With LDA, we obtain for AuGaBr4 (C2/m) a lowest optical phonon at the zone centre (negative if imaginary) of 23.53 cm⁻¹.
With PBE+rVV10L, we obtain for trigonal tellurium (at 3 gigapascals) a lowest optical phonon at the zone centre (negative if imaginary) of 79.76 cm⁻¹.
Calculations on Ca3AsSb (Pmm2) with PET-OMAD-S (machine-learned potential) yield a lowest optical phonon at the zone centre (negative if imaginary) of 69.78 cm⁻¹.
With LDA, we obtain for ordered In$_{0.5}$Ga$_{0.5}$Se$_{0.5}$Te$_{0.5}$ (P$\bar{6}$m2, hexagonal) a lowest optical phonon at the zone centre (negative if imaginary) of 19.36 cm⁻¹.